Calculated properties

Within r²SCAN, tantalum in an interstitial position in α-Al₂O₃ (charge +3, atom: O with 2 Al at 1.80 to 1.82 Å and 1 Ta at 1.90 Å, 1.9 Å from the defect) is found to have a Bader charge of O (ground state) of -1.43 e and a change in the Bader charge of O (from the perfect crystal) of 0.24 e.
Copper in an interstitial position in quartz (SiO₂) in P3₂21 (charge +1) was studied in r²SCAN, where its Bader charge of O (mean over 2 atoms 1.9 Å from the defect's centre) equals -1.58 e, its Bader charge of O (mean over 2 atoms 2.5 Å from the defect's centre) equals -1.63 e, its Bader charge of O (one atom 2.6 Å from the defect's centre) equals -1.63 e, its Bader charge of O (one atom 2.7 Å from the defect's centre) equals -1.63 e, its Bader charge of Si (mean over 4 atoms 2.8 Å from the defect's centre) equals 3.25 e and its Bader charge of O (one atom 3.3 Å from the defect's centre) equals -1.63 e.
Within r²SCAN, interstitial Ti in monoclinic HfO2 in P21/c (charge +4) is found to have a Bader charge of O (one atom 1.8 Å from the defect's centre) of -1.23 e, a Bader charge of O (mean over 3 atoms 1.9 Å from the defect's centre) of -1.27 e, a Bader charge of O (one atom 2.0 Å from the defect's centre) of -1.29 e, a Bader charge of Hf (one atom 2.6 Å from the defect's centre) of 2.54 e, a Bader charge of Hf (one atom 2.8 Å from the defect's centre) of 2.60 e and a Bader charge of O (one atom 2.9 Å from the defect's centre) of -1.36 e.